Computed values

tetragonal (P42/nmc) phase of Hf0.5Zr0.5O2 doped with Ho on 18.8% of cation sites, with 4.69% of the O sites vacant for charge compensation, stress-free, one quasi-random Hf13Zr13Ho6O61 cell | r2SCAN+rVV10 (remark: the tetragonal cell is distorted, and is tetragonal only on average; nearer to cubic than to tetragonal) | mean Born effective charge of Ho: 3.96 e | mean Born effective charge of Hf: 5.25 e | mean Born effective charge of Zr: 5.34 e | mean Born effective charge of O: -2.65 e